Simulation summary

1. chalcopyrite beryllium silicon nitride, Be-site vacancy: r2SCAN with HSE06 band edges 300 K emission peak width (FWHM) for capture of a CBM electron by the -1 charge state 0.67 eV
2. elemental manganese(1 0 0) surface [No. 217], outermost layer 2 Mn, subsurface 2 Mn and 4 Mn: r2SCAN outward relaxation of surface Mn atoms relative to the slab center 0.19 Å
3. V₂TaMnO₈ [No. 65]: r2SCAN Mn atomic magnetic moment μ(Mn) 3.30 μ_B, V atomic magnetic moment μ(V) 0.90 μ_B
4. BiAgCa [No. 186], La atom occupying a Ca lattice site, under the most favorable growth conditions for the defect: r2SCAN+rVV10 with HSE06 band edges formation energy E_f of the defect with charge +1 for a Fermi level at the top of the valence band 0.72 eV, formation energy E_f of the defect with charge 0 for a Fermi level at the top of the valence band 0.84 eV
5. beta-cesium sulphate, Na atom occupying a Cs lattice site, 4c site (0.01, 0.25, 0.2): r2SCAN with HSE06 band edges unpaired electron count at charge +1 1, unpaired electron count at charge 0 0.00, unpaired electron count at charge -1 1
6. CuNdS₂ [No. 14], Cu-site vacancy, under the most favorable growth conditions for the defect: r2SCAN with HSE06 band edges formation energy E_f of the defect with charge 0 for a Fermi level at the top of the valence band 0.79 eV, formation energy E_f of the defect with charge -1 for a Fermi level at the top of the valence band 0.81 eV
7. monoclinic hafnium(IV) oxide [No. 14], N atom occupying an O lattice site neighboring a H interstitial: HSE06 (remark: the host may rearrange around N_O–H_i(+5); N_O–H_i(+5) may not be converged) metastable (5+/4+) charge transition level above the VBM 1.09 eV, metastable (5+/4+) charge transition level below the CBM 4.60 eV
8. stannite SnHgCu₂S₄, As at infinite dilution: r2SCAN (remark: it replaces S) ΔH_soln (at solute saturation) 0.63 eV, ΔV 5.5 Å³ per solute atom